Calculated properties

| Formula | Symmetry | Case | Theory | Density of states within about 0.4 eV of the Fermi level [states/eV per atom] | Spin polarisation near the Fermi level [%] | Largest spin moment on one atom [μB] |
|---|---|---|---|---|---|---|
| nickel (Ni) | Fm-3m | N_i^{×} defect, 27 atoms/cell | PBE | 1.499 | -61.11 | 0.672 |